Calculated properties

Crystal & Symmetry & System & Functional & DOS within ~0.4 eV of EF [states/eV per atom] \\
\hline
Bi3Ga3Zr10 & P-62m, #189 & tantalum on the zirconium site (next to 3 Bi, 3 Ga and 2 Zr), 10% Ta & HSE06 hybrid DFT & 0.438 \\
AgBi2Pd9 & P4/mmm, #123 & neutral palladium-on-bismuth antisite defect, 24-atom cell & BLYP & 0.865 \\
InPdZr6 & Pm-3, #200 & neutral vacancy on the palladium sublattice, 32-atom cell & r2SCAN meta-GGA & 1.034 \\
Au4Ba2Ga3Sb & P-4m2, #115 & - & DFT (PBEsol) & 0.501 \\